shorted FeCAP made of (001)-oriented Pca21 Hf0.5Zr0.5O2 and (111)-oriented, hafnium-terminated HfN electrodes, 8 cation planes thick, ordered alloy, rock-salt HfN strained to fit the film, abrupt single-domain model, polarization counted from cubic fluorite, polarized from bottom to top, with one O moved from the film's outermost layer into the electrode at the bottom interface, one per 79 Å², neutral cell
functional: r2SCAN+rVV10
remark: this method missed its lab check; the electrode is strained by up to 5.3%; the film became distorted at an interface
energy to move that O into the electrode: 6.79 eV